We ran r²SCAN on tetragonal GaLiO2 (I4_1/amd, no. 141) and found that its density is 5.23 g/cm³, its energy above competing phases is 60 meV/atom and its cohesive energy is 4.68 eV/atom. As measured, GaLiO2 (orthorhombic, class 2mm, Pna21) has a density of 4.19 g/cm³.
When interstitial H in KNa2Sb (Fm-3m) is calculated with the study of a defect (r²SCAN, against HSE06's band edges), the defect's formation energy in mid-gap, under the growth that favours it is 1.51 eV.